the reaction SiF4* → SiF3* + F* on Si-terminated NiSi2(111)
functional: harmonic transition-state theory on r2SCAN+rVV10//rev-vdW-DF2
remark: the same calculation in rev-vdW-DF2 missed its lab check on barriers
log₁₀ of the forward rate constant kf (s⁻¹) at 200 °C: 0.4
log₁₀ of the forward rate constant kf (s⁻¹) at 300 °C: 2.3
log₁₀ of the forward rate constant kf (s⁻¹) at 400 °C: 3.7
base-10 logarithm of the per-site reverse rate constant in s⁻¹ at 300 °C and unit coverages: -3.0
log10 of the reaction probability per incident gas molecule at 300 °C: -10.6

surface reaction HCOOH_ads → COOH_ads + H_ads on Ru(0001) with 9.8 × 10¹⁴ cm⁻² of preadsorbed CO, supercell area of 1.02 nm²
functional: harmonic transition-state theory on rev-vdW-DF2
remark: this method missed its lab check on clean surfaces' barriers
log₁₀ of the forward rate constant kf (s⁻¹) at 200 °C: 2.2
log₁₀ of the forward rate constant kf (s⁻¹) at 300 °C: 4.0
log₁₀ of the forward rate constant kf (s⁻¹) at 400 °C: 5.2
base-10 logarithm of the per-site reverse rate constant in s⁻¹ at 300 °C and unit coverages: 3.1

CH3CH(CH3)NCCHNC(CH3)CH3* dissociation into CH3CH(CH3)NCCHN* and CH3CCH3* on the Co/Si-terminated CoSi(100) surface
functional: harmonic transition-state theory on rev-vdW-DF2
remark: this method missed its lab check on barriers
log₁₀ of the forward rate constant kf (s⁻¹) at 200 °C: 0.8
log₁₀ of the forward rate constant kf (s⁻¹) at 300 °C: 3.1
log₁₀ of the forward rate constant kf (s⁻¹) at 400 °C: 4.8
base-10 logarithm of the per-site reverse rate constant in s⁻¹ at 300 °C and unit coverages: 3.6
log10 of the reaction probability per incident gas molecule at 300 °C: 0.0

reaction NH2* + NH* → NH3* + N* on N-terminated ε-TaN(10-11)
functional: harmonic transition-state theory on rev-vdW-DF2
remark: this method missed its lab check on barriers
200 °C forward rate constant per site at unit coverages, log10(k/s⁻¹): -1.2
300 °C forward rate constant per site at unit coverages, log10(k/s⁻¹): 1.3
400 °C forward rate constant per site at unit coverages, log10(k/s⁻¹): 3.1
base-10 logarithm of the per-site reverse rate constant in s⁻¹ at 300 °C and unit coverages: 11.1

the reaction Al(C2H5)3Cl* → Al(C2H5)2Cl* + C2H5* on Al-terminated Al3Ta(110)
functional: harmonic transition-state theory on rev-vdW-DF2
remark: this method missed its lab check on barriers; only an estimate, as no saddle converged
log₁₀ of the forward rate constant kf (s⁻¹) at 200 °C: 8.4
log₁₀ of the forward rate constant kf (s⁻¹) at 300 °C: 9.2
log₁₀ of the forward rate constant kf (s⁻¹) at 400 °C: 9.8
base-10 logarithm of the per-site reverse rate constant in s⁻¹ at 300 °C and unit coverages: 4.1

conversion of adsorbed cyclic CCCHCHCH into adsorbed CCHCHCHC on TaSi2(10-12) with Si termination
functional: harmonic transition-state theory on RPBE//rev-vdW-DF2
remark: the surface itself rearranges
log₁₀ of the forward rate constant kf (s⁻¹) at 200 °C: 3.4
log₁₀ of the forward rate constant kf (s⁻¹) at 300 °C: 5.4
log₁₀ of the forward rate constant kf (s⁻¹) at 400 °C: 6.7

MoOI2_ads → MoI2_ads + O_ads on silicon-terminated tetragonal MoSi2(112)
functional: harmonic transition-state theory on rev-vdW-DF2
remark: this method missed its lab check on barriers
log₁₀ of the forward rate constant kf (s⁻¹) at 200 °C: 9.4
log₁₀ of the forward rate constant kf (s⁻¹) at 300 °C: 10.0
log₁₀ of the forward rate constant kf (s⁻¹) at 400 °C: 10.5
base-10 logarithm of the per-site reverse rate constant in s⁻¹ at 300 °C and unit coverages: 5.0

surface reaction NH2_ads → NH_ads + H_ads on single-crystal Mo(110)
functional: harmonic transition-state theory on r2SCAN+rVV10//rev-vdW-DF2
remark: the same calculation in rev-vdW-DF2 missed its lab check on barriers
log₁₀ of the forward rate constant kf (s⁻¹) at 200 °C: 9.5
log₁₀ of the forward rate constant kf (s⁻¹) at 300 °C: 10.1
log₁₀ of the forward rate constant kf (s⁻¹) at 400 °C: 10.6
base-10 logarithm of the per-site reverse rate constant in s⁻¹ at 300 °C and unit coverages: 0.0

reaction AlH(N(CH3)2)2* → AlH(N(CH3)2)* + N(CH3)2* on Al/Ni-terminated NiAl(110)
functional: harmonic transition-state theory on r2SCAN+rVV10//rev-vdW-DF2
remark: the same calculation in rev-vdW-DF2 missed its lab check on barriers
log₁₀ of the forward rate constant kf (s⁻¹) at 200 °C: 1.6
log₁₀ of the forward rate constant kf (s⁻¹) at 300 °C: 3.8
log₁₀ of the forward rate constant kf (s⁻¹) at 400 °C: 5.3
base-10 logarithm of the per-site reverse rate constant in s⁻¹ at 300 °C and unit coverages: 10.6
log10 of the reaction probability per incident gas molecule at 300 °C: 0.0

surface reaction CF2_ads → CF_ads + F_ads on single-crystal Co(0001)
functional: harmonic transition-state theory on r2SCAN+rVV10//rev-vdW-DF2
remark: the same calculation in rev-vdW-DF2 missed its lab check on barriers
log₁₀ of the forward rate constant kf (s⁻¹) at 200 °C: 10.1
log₁₀ of the forward rate constant kf (s⁻¹) at 300 °C: 10.6
log₁₀ of the forward rate constant kf (s⁻¹) at 400 °C: 10.9
base-10 logarithm of the per-site reverse rate constant in s⁻¹ at 300 °C and unit coverages: -1.4

SiI2CH2CHCH2* → CH2CHCH2* + SiI2* reaction on silicon-terminated PtSi(011) (axes b < a < c)
functional: harmonic transition-state theory on optB88-vdW//rev-vdW-DF2
remark: the same calculation in rev-vdW-DF2 missed its lab check on barriers; a lower path, on which other bonds change too, may exist
log₁₀ of the forward rate constant kf (s⁻¹) at 200 °C: 0.9
log₁₀ of the forward rate constant kf (s⁻¹) at 300 °C: 3.3
log₁₀ of the forward rate constant kf (s⁻¹) at 400 °C: 5.0
base-10 logarithm of the per-site reverse rate constant in s⁻¹ at 300 °C and unit coverages: 5.9

splitting of chemisorbed Ti(C2H5)(CH3)Cl2 into adsorbed Ti(C2H4)(CH3)Cl2 and a hydrogen adatom on Al-terminated Al3Ti(110)
functional: harmonic transition-state theory on r2SCAN+rVV10//rev-vdW-DF2
remark: the same calculation in rev-vdW-DF2 missed its lab check on barriers; further bonds break past the saddle
log₁₀ of the forward rate constant kf (s⁻¹) at 200 °C: 2.6
log₁₀ of the forward rate constant kf (s⁻¹) at 300 °C: 4.5
log₁₀ of the forward rate constant kf (s⁻¹) at 400 °C: 5.8
base-10 logarithm of the per-site reverse rate constant in s⁻¹ at 300 °C and unit coverages: 6.9

SiBr3I(a) → SiBr2I(a) + Br(a) step on the C49-TiSi2(021) slab terminated by Si (bulk cell with a < c < b)
functional: harmonic transition-state theory on optB88-vdW//rev-vdW-DF2
remark: the same calculation in rev-vdW-DF2 missed its lab check on barriers
log₁₀ of the forward rate constant kf (s⁻¹) at 200 °C: 10.2
log₁₀ of the forward rate constant kf (s⁻¹) at 300 °C: 10.6
log₁₀ of the forward rate constant kf (s⁻¹) at 400 °C: 10.9
log10 of the reaction probability per incident gas molecule at 300 °C: -0.6

reaction Nb(cyclo[CCHCHCHCH])(Cp)* → Nb(Cp)* + cyclo[CCHCHCHCH]* on Si-terminated NbSi2(10-12)
functional: harmonic transition-state theory on rev-vdW-DF2
remark: this method missed its lab check on barriers; the barrier may be far too high, as the path may not begin at the reactant's lowest pose
log₁₀ of the forward rate constant kf (s⁻¹) at 200 °C: 6.3
log₁₀ of the forward rate constant kf (s⁻¹) at 300 °C: 7.6
log₁₀ of the forward rate constant kf (s⁻¹) at 400 °C: 8.5

reaction W(N(CH3)2)2* → W(CH3NCH2)(N(CH3)2)* + H* on W(110)
functional: harmonic transition-state theory on RPBE//rev-vdW-DF2
log₁₀ of the forward rate constant kf (s⁻¹) at 200 °C: 2.9
log₁₀ of the forward rate constant kf (s⁻¹) at 300 °C: 4.7
log₁₀ of the forward rate constant kf (s⁻¹) at 400 °C: 5.9
base-10 logarithm of the per-site reverse rate constant in s⁻¹ at 300 °C and unit coverages: -1.0

the reaction SiCl2(CH3)2* → SiCl(CH3)2* + Cl* on Cu(111)
functional: harmonic transition-state theory on RPBE//rev-vdW-DF2
remark: the reactant is unbound in this method, so this means little
log₁₀ of the forward rate constant kf (s⁻¹) at 200 °C: -2.0
log₁₀ of the forward rate constant kf (s⁻¹) at 300 °C: 0.5
log₁₀ of the forward rate constant kf (s⁻¹) at 400 °C: 2.3

surface reaction CH3C(CH3)OH_ads → CH3C(CH2)OH_ads + H_ads on single-crystal Ni(111)
functional: harmonic transition-state theory on RPBE//rev-vdW-DF2
log₁₀ of the forward rate constant kf (s⁻¹) at 200 °C: 6.6
log₁₀ of the forward rate constant kf (s⁻¹) at 300 °C: 7.7
log₁₀ of the forward rate constant kf (s⁻¹) at 400 °C: 8.5
base-10 logarithm of the per-site reverse rate constant in s⁻¹ at 300 °C and unit coverages: 4.3

the reaction Cu(C2H5)* + H* → Cu* + C2H6* on Al-terminated θ-CuAl2(001)
functional: harmonic transition-state theory on rev-vdW-DF2
remark: this method missed its lab check on barriers; a lower minimum lies just before the saddle
200 °C forward rate constant per site at unit coverages, log10(k/s⁻¹): 5.7
300 °C forward rate constant per site at unit coverages, log10(k/s⁻¹): 6.9
400 °C forward rate constant per site at unit coverages, log10(k/s⁻¹): 7.7

surface reaction BCl2_ads → BCl_ads + Cl_ads on single-crystal Rh(211)
functional: harmonic transition-state theory on RPBE//rev-vdW-DF2
log₁₀ of the forward rate constant kf (s⁻¹) at 200 °C: 12.7
log₁₀ of the forward rate constant kf (s⁻¹) at 300 °C: 12.7
log₁₀ of the forward rate constant kf (s⁻¹) at 400 °C: 12.7
base-10 logarithm of the per-site reverse rate constant in s⁻¹ at 300 °C and unit coverages: 0.3

reaction Co(EtCp)* → Co(cyclo[C(CHCH3)CHCHCHCH])* + H* on Si-terminated CoSi2(111)
functional: harmonic transition-state theory on r2SCAN+rVV10//rev-vdW-DF2
remark: the same calculation in rev-vdW-DF2 missed its lab check on barriers
log₁₀ of the forward rate constant kf (s⁻¹) at 200 °C: 3.3
log₁₀ of the forward rate constant kf (s⁻¹) at 300 °C: 5.0
log₁₀ of the forward rate constant kf (s⁻¹) at 400 °C: 6.3
base-10 logarithm of the per-site reverse rate constant in s⁻¹ at 300 °C and unit coverages: 4.9

conversion of cyclo[CH(SiCl3)CHCHCHCH](ads) to Cp(ads) and SiCl3(ads) on TiSi(210) terminated by silicon (cell setting b < c < a)
functional: harmonic transition-state theory on RPBE//rev-vdW-DF2
remark: the reactant is unbound in this method, so this means little
log₁₀ of the forward rate constant kf (s⁻¹) at 200 °C: 0.2
log₁₀ of the forward rate constant kf (s⁻¹) at 300 °C: 2.2
log₁₀ of the forward rate constant kf (s⁻¹) at 400 °C: 3.7

the reaction C2H6* → C2H5* + H* on Al-terminated γ-TiAl(110)
functional: harmonic transition-state theory on r2SCAN+rVV10//rev-vdW-DF2
remark: the same calculation in rev-vdW-DF2 missed its lab check on barriers; the slab's lower magnetic state isn't used
log₁₀ of the forward rate constant kf (s⁻¹) at 200 °C: -2.8
log₁₀ of the forward rate constant kf (s⁻¹) at 300 °C: -0.4
log₁₀ of the forward rate constant kf (s⁻¹) at 400 °C: 1.4
log10 of the reaction probability per incident gas molecule at 300 °C: -12.7

decomposition of adsorbed Ir(CH2CHCH2)3 to adsorbed Ir(CH2CHCH2)2 and adsorbed CH2CHCH2 on the Ir(211) surface
functional: harmonic transition-state theory on optB88-vdW//rev-vdW-DF2
remark: the same calculation in rev-vdW-DF2 missed its lab check on barriers
log₁₀ of the forward rate constant kf (s⁻¹) at 200 °C: 11.1
log₁₀ of the forward rate constant kf (s⁻¹) at 300 °C: 11.5
log₁₀ of the forward rate constant kf (s⁻¹) at 400 °C: 11.7
base-10 logarithm of the per-site reverse rate constant in s⁻¹ at 300 °C and unit coverages: -2.7
log10 of the reaction probability per incident gas molecule at 300 °C: 0.0

the reaction CH3CH2NHCH3* → CH3NHCH2CH2* + H* on Ni/Si-terminated NiSi(111)
functional: harmonic transition-state theory on RPBE//rev-vdW-DF2
log₁₀ of the forward rate constant kf (s⁻¹) at 200 °C: -3.8
log₁₀ of the forward rate constant kf (s⁻¹) at 300 °C: -1.1
log₁₀ of the forward rate constant kf (s⁻¹) at 400 °C: 0.9
base-10 logarithm of the per-site reverse rate constant in s⁻¹ at 300 °C and unit coverages: -2.8
log10 of the reaction probability per incident gas molecule at 300 °C: -13.3